First-principles data

Formula  Space group  Case  Functional  Remark  Result
amorphous In-Ga-Zn oxide (In:Ga:Zn = 2:1:1)  -  Ga atom (bonded to 4 O; 2.43 Å from the defect) at interstitial H (charge -1; as a hydroxyl; nearest metals Ga at 2.4 Å, In at 2.5 Å, In at 2.6 Å, Zn at 2.7 Å and In at 3.0 Å)  HSE06 on r²SCAN geometries  such values missed their lab check; a learned potential made the glass; it may ionize in a larger cell; metals trap two of the electrons, and in HSE06 such forms are almost never as stable as charge +1  quadrupole coupling C_Q of ⁷¹Ga 13.9 MHz
gas-phase EI fragmentation Te(CF3) + e⁻ → [CF3]⁺ + Te + 2e⁻  -  -  CCSD(T)//ωB97X-D3(BJ)  not checked against measurements  thermochemical threshold energy at 0 K 11.14 eV
cadmium sulfide  F-43m, #216  four-layer hexagonal inclusion on (111), both boundaries taken together  r²SCAN  -  expansion normal to the fault -0.017 Å; step in an electron's potential energy across the fault (going towards the cation face) 0.149 eV
the aqueous cleavage of the Si-O bond of Si(OH)2-O in the ring Si(OH)2O(SiH2O)3 (a cluster model of SiO2) by water (helped by H3PO4)  -  3 further explicit waters, etchant at 1 mol/L, associative path  LC-ωPBE-D3(BJ)/SMD//B3LYP-D4  this method missed its lab check  Gibbs energy of the reactant complex relative to the separated reactants (25 °C) 20.4 kJ/mol; Gibbs energy of the first intermediate relative to the separated reactants (adduct, 25 °C) 87.6 kJ/mol; Gibbs energy of the second intermediate relative to the separated reactants (adduct, 25 °C) 90.5 kJ/mol; Gibbs energy of the third transition state relative to the separated reactants (Si-O breaks, 25 °C) 93.3 kJ/mol; Gibbs energy of the product complex relative to the separated reactants (25 °C) 22.8 kJ/mol
aqueous [As(OH)2(H2O)]⁺  -  trigonal pyramidal, singlet  B3LYP-D4/C-PCM with no outer waters  -  highest harmonic wavenumber 3737 cm-1
reaction SbClBr(g) + e⁻ → SbCl⁺(g) + Br(g) + 2e⁻  -  -  B2GP-PLYP-D3(BJ)//ωB97X-D3(BJ)  not checked against measurements  thermochemical threshold energy at 0 K 11.02 eV
Al on Ni's site in amorphous Ni50Zr50  -  mean over sites  RPBE on r²SCAN geometries  not checked against measurements; a learned potential made the glass; some hops differ from the host atom's; only 2 sites gave a value; sites were chosen for an easy hop of the host's atom  binding energy to a neighbouring Ni vacancy (positive if they attract) 0.16 eV
wurtzite gallium nitride  -  Ge-vacancy pair (GeGa–VN), most stable configuration of each charge state  r²SCAN  not checked against measurements  lowest principal value of the elastic dipole (positive if it expands the crystal) (charge +1, Fermi level at the valence band top) -3.5 eV; middle principal value of the elastic dipole (positive if it expands the crystal) (charge +1, Fermi level at the valence band top) -3.5 eV; highest principal value of the elastic dipole (positive if it expands the crystal) (charge +1, Fermi level at the valence band top) 5.5 eV
clean (100) surface of NiO  -  reaction Ni(Me2amd)2* + 2 H* (on O) → Ni vacancy holding 2 H + Ni(Me2amd)2(g) (Me2amd = N,N'-dimethylacetamidinate) at a top Ni atom (originally bonded to 5 O), 1.38 nm² supercell  RPBE//r²SCAN+rVV10  not checked against measurements; crowded by its periodic images  desorption energy of the etch product -0.11 eV
Ir(111) with a quarter monolayer of O adsorbed at fcc hollows in a (2×2) pattern  -  surface Ir atom (bonded to O and 9 Ir, and to I of the adsorbate; 1.1 Å below the adsorbate-free surface's top heavy atom; one of 3 alike) beside intact adsorbed HfI4, adsorbate coverage of 0.98 per nm²  r²SCAN on r²SCAN+rVV10 geometries  partly dissociated, with a bond stretched by over 18%; at best metastable, as a reacted form is lower; a bond of the surface opens  Bader charge of Ir (ground state) 0.21 e; Bader charge of Ir (with the core hole, counting its charge) 0.04 e; range of the initial-state Ir 4f7/2 shifts over the like atoms (highest less lowest) 0.08 eV
bare Rh(111)  -  O atom (bonded to H and C, and to Rh of the surface) of intact adsorbed EtOH, coverage 1.01 per nm²  RPBE ΔSCF on r²SCAN+rVV10 geometries  -  core-level O 1s binding energy (from the Fermi level, calibrated to one measured line) 532.74 eV
amorphous In-Ga-Zn oxide (In:Ga:Zn = 1:1:2)  -  O atom (bonded to 1 Ga and 3 Zn; 3.89 Å from the defect) at interstitial H (charge +1; as a hydroxyl; nearest metals Zn at 2.6 Å, In at 2.6 Å, In at 2.8 Å, Zn at 2.8 Å and Ga at 3.0 Å)  r²SCAN  not checked against measurements; a learned potential made the glass; without the cell's charged background, about 0.2 eV higher per unit of positive charge; with the core hole its sign may differ  initial-state O 1s binding-energy shift (relative to its element's mean in the defect-free film) -0.06 eV; initial-state O 1s binding-energy shift (relative to the same atom without the defect) 0.02 eV